a mean-field microkinetic model on rev-vdW-DF2 (worse than guessing on published processes) predicts that Rh thermal ALD process [RhCl(PF₃)₂]2/NH₃ on Rh(111) (doses: 10 Pa for 2 s then 100 Pa for 10 s, with 5 s purges) (remark: this model missed its lab check; depends on steps whose barriers are unknown; no growth of Rh; that may be false, as this functional puts deposition too far uphill; not yet steady) has a net growth per cycle (GPC) of Rh at 200 °C of 0.013 atoms/nm². a mean-field microkinetic model on r2SCAN+rVV10//rev-vdW-DF2 (worse than guessing on published processes) predicts that thermal ALD of RhSi on Si-terminated MnP-type RhSi(011) (axes b < a < c) from Rh(acac)(CO)2, then SiH2Cl2 (doses: 10 Pa for 2 s then 100 Pa for 10 s, with 5 s purges, acac: acetylacetonate) (remark: this model missed its lab check; growth from the precursor alone may be false; the precursor already loosens a ligand as it lands; the model has no sink for the precursor's carbon, so any that stays limits growth; some by-products' volatility is assumed; self-limited growth, with solid SiO2 favoured) has a net growth per cycle (GPC) of Rh at 400 °C of 4.3 atoms/nm² and a net growth per cycle (GPC) of Si at 400 °C of 4.5 atoms/nm².